DFT results

Ta$_2$Ni$_3$Se$_8$ in Pbam | r2SCAN meta-GGA | 3d-projected electron count per Ni site in the occupied bands: 8.7 | mean energy of the filled nickel 3d states measured from the valence band edge: -1.80 eV | 5d-projected electron count per Ta site in the occupied bands: 3.8 | 4p-projected electron count per Se site in the occupied bands: 4.4 | mean energy of the filled selenium 4p states measured from the valence band edge: -3.11 eV
Sc$_3$RuIn$_3$Si$_2$ in P-62m | r2SCAN meta-GGA | 5p-projected electron count per In site in the occupied bands: 2.3 | occupied In 5p band center relative to the Fermi level: -3.57 eV | 3p-projected electron count per Si site in the occupied bands: 3.2 | occupied Si 3p band center relative to the Fermi level: -3.07 eV
Bi$_3$NbO$_7$ in P-1 | r2SCAN meta-GGA | 2p-projected electron count per O site in the occupied bands: 5.0 | mean energy of the filled oxygen 2p states measured from the valence band edge: -2.68 eV
V$_6$FeCo in I4/mmm | r2SCAN meta-GGA | 3d-projected electron count per V site in the occupied bands: 4.0 | occupied V 3d band center relative to the Fermi level: -1.78 eV | 3d-projected electron count per Fe site in the occupied bands: 6.8 | occupied Fe 3d band center relative to the Fermi level: -2.53 eV | 3d-projected electron count per Co site in the occupied bands: 7.7 | occupied Co 3d band center relative to the Fermi level: -2.89 eV
TlTaOBr$_4$ in C2 | r²SCAN+rVV10 | 6s-projected electron count per Tl site in the occupied bands: 1.9 | mean energy of the filled thallium 6s states measured from the valence band edge: -3.56 eV | 6p-projected electron count per Tl site in the occupied bands: 0.6 | mean energy of the filled thallium 6p states measured from the valence band edge: -2.61 eV | 5d-projected electron count per Ta site in the occupied bands: 2.7 | mean energy of the filled tantalum 5d states measured from the valence band edge: -3.71 eV
C$_{15}$H$_{11}$BrO$_3$S in P-1 | r²SCAN+rVV10 | 2p-projected electron count per C site in the occupied bands: 2.8 | mean energy of the filled carbon 2p states measured from the valence band edge: -4.59 eV | 1s-projected electron count per H site in the occupied bands: 0.7 | mean energy of the filled hydrogen 1s states measured from the valence band edge: -5.36 eV | 2p-projected electron count per O site in the occupied bands: 4.6 | mean energy of the filled oxygen 2p states measured from the valence band edge: -4.06 eV
Y$_2$BiH$_3$ in C2/m | r2SCAN meta-GGA | 1s-projected electron count per H site in the occupied bands: 1.2 | mean energy of the filled hydrogen 1s states measured from the valence band edge: -5.14 eV
Nb$_5$RuPt$_4$ in P4/mmm | r2SCAN meta-GGA | 4d-projected electron count per Nb site in the occupied bands: 4.2 | occupied Nb 4d band center relative to the Fermi level: -2.54 eV | 4d-projected electron count per Ru site in the occupied bands: 7.2 | occupied Ru 4d band center relative to the Fermi level: -2.56 eV | 5d-projected electron count per Pt site in the occupied bands: 8.8 | occupied Pt 5d band center relative to the Fermi level: -4.15 eV
Sc3SbTe2 in Immm | r²SCAN+rVV10 | 3d-projected electron count per Sc site in the occupied bands: 1.9 | occupied Sc 3d band center relative to the Fermi level: -2.84 eV | 5s-projected electron count per Sb site in the occupied bands: 1.6 | occupied Sb 5s band center relative to the Fermi level: -10.23 eV | 5p-projected electron count per Sb site in the occupied bands: 4.1 | occupied Sb 5p band center relative to the Fermi level: -3.26 eV
RaNiH$_6$ in R-3m | r2SCAN meta-GGA | 3d-projected electron count per Ni site in the occupied bands: 8.7 | mean energy of the filled nickel 3d states measured from the valence band edge: -1.21 eV | 1s-projected electron count per H site in the occupied bands: 1.3 | mean energy of the filled hydrogen 1s states measured from the valence band edge: -1.77 eV
Sr3Ca4Sn3N2 in Cmmm | r2SCAN meta-GGA | 5s-projected electron count per Sn site in the occupied bands: 1.7 | occupied Sn 5s band center relative to the Fermi level: -7.10 eV | 5p-projected electron count per Sn site in the occupied bands: 3.8 | occupied Sn 5p band center relative to the Fermi level: -1.73 eV | 2p-projected electron count per N site in the occupied bands: 4.9 | occupied N 2p band center relative to the Fermi level: -2.02 eV
Ba$_2$CaAg in Cmcm | r2SCAN meta-GGA | 5p-projected electron count per Ba site in the occupied bands: 6.0 | occupied Ba 5p band center relative to the Fermi level: -14.57 eV | 4d-projected electron count per Ag site in the occupied bands: 9.9 | occupied Ag 4d band center relative to the Fermi level: -4.92 eV
Nb$_2$FeAu in P4/mmm | r2SCAN meta-GGA | 4d-projected electron count per Nb site in the occupied bands: 4.4 | occupied Nb 4d band center relative to the Fermi level: -2.22 eV | 3d-projected electron count per Fe site in the occupied bands: 6.7 | occupied Fe 3d band center relative to the Fermi level: -2.23 eV | 5d-projected electron count per Au site in the occupied bands: 9.6 | occupied Au 5d band center relative to the Fermi level: -5.26 eV
Ba$_3$InHf$_2$O$_9$ in P-3m1 | r2SCAN meta-GGA | 5p-projected electron count per Ba site in the occupied bands: 5.9 | occupied Ba 5p band center relative to the Fermi level: -10.49 eV | 5s-projected electron count per In site in the occupied bands: 0.5 | occupied In 5s band center relative to the Fermi level: -4.88 eV | 5p-projected electron count per In site in the occupied bands: 0.7 | occupied In 5p band center relative to the Fermi level: -2.95 eV
Ca$_2$Au$_3$InAl$_4$ in P-4m2 | r2SCAN meta-GGA | 3p-projected electron count per Al site in the occupied bands: 2.5 | occupied Al 3p band center relative to the Fermi level: -3.09 eV
Y3Rh2Ir in P-3m1 | r2SCAN meta-GGA | 4d-projected electron count per Y site in the occupied bands: 2.0 | occupied Y 4d band center relative to the Fermi level: -2.60 eV | 4d-projected electron count per Rh site in the occupied bands: 8.4 | occupied Rh 4d band center relative to the Fermi level: -2.36 eV | 5d-projected electron count per Ir site in the occupied bands: 8.1 | occupied Ir 5d band center relative to the Fermi level: -2.57 eV
ordered Y$_3$PTe$_{0.5}$S$_{1.5}$ in C2/m | r2SCAN meta-GGA | 4d-projected electron count per Y site in the occupied bands: 2.1 | 3p-projected electron count per P site in the occupied bands: 3.9 | occupied P 3p band center relative to the Fermi level: -3.51 eV | 5s-projected electron count per Te site in the occupied bands: 1.6 | occupied Te 5s band center relative to the Fermi level: -12.88 eV | 5p-projected electron count per Te site in the occupied bands: 4.5
Sr$_2$AlGe in P2$_1$/m | r2SCAN meta-GGA | 3p-projected electron count per Al site in the occupied bands: 2.8 | occupied Al 3p band center relative to the Fermi level: -1.41 eV | 4s-projected electron count per Ge site in the occupied bands: 1.5 | occupied Ge 4s band center relative to the Fermi level: -8.09 eV | 4p-projected electron count per Ge site in the occupied bands: 3.7 | occupied Ge 4p band center relative to the Fermi level: -1.83 eV
Ni5AgGa4 in P4/mmm | r2SCAN meta-GGA | 3d-projected electron count per Ni site in the occupied bands: 8.9 | occupied Ni 3d band center relative to the Fermi level: -2.00 eV | 4d-projected electron count per Ag site in the occupied bands: 9.8 | occupied Ag 4d band center relative to the Fermi level: -4.88 eV | 4s-projected electron count per Ga site in the occupied bands: 1.1 | occupied Ga 4s band center relative to the Fermi level: -7.80 eV
Ag2H2P2O7 in Fddd | r2SCAN meta-GGA | 2p-projected electron count per O site in the occupied bands: 5.0 | mean energy of the filled oxygen 2p states measured from the valence band edge: -4.32 eV
Sr5In4Ga in P4/mmm | r2SCAN meta-GGA | 5s-projected electron count per In site in the occupied bands: 1.6 | occupied In 5s band center relative to the Fermi level: -5.17 eV | 5p-projected electron count per In site in the occupied bands: 2.6 | occupied In 5p band center relative to the Fermi level: -1.22 eV | 4s-projected electron count per Ga site in the occupied bands: 1.7 | occupied Ga 4s band center relative to the Fermi level: -5.68 eV
ScVFe$_4$ in F-43m | r2SCAN meta-GGA | 3d-projected electron count per Sc site in the occupied bands: 2.0 | occupied Sc 3d band center relative to the Fermi level: -2.23 eV | 3d-projected electron count per V site in the occupied bands: 3.8 | occupied V 3d band center relative to the Fermi level: -2.16 eV | 3d-projected electron count per Fe site in the occupied bands: 6.8 | occupied Fe 3d band center relative to the Fermi level: -2.66 eV
Tl$_2$PbZnBr$_6$ in P1 | r²SCAN+rVV10 | 6s-projected electron count per Tl site in the occupied bands: 2.0 | mean energy of the filled thallium 6s states measured from the valence band edge: -3.31 eV | 6p-projected electron count per Tl site in the occupied bands: 0.8 | 6s-projected electron count per Pb site in the occupied bands: 2.0 | mean energy of the filled lead 6s states measured from the valence band edge: -6.30 eV | 6p-projected electron count per Pb site in the occupied bands: 1.4
TlCaI$_3$ in Cmcm | r²SCAN+rVV10 | 6s-projected electron count per Tl site in the occupied bands: 2.0 | mean energy of the filled thallium 6s states measured from the valence band edge: -3.79 eV | 6p-projected electron count per Tl site in the occupied bands: 0.9 | 5p-projected electron count per I site in the occupied bands: 5.5 | mean energy of the filled iodine 5p states measured from the valence band edge: -1.32 eV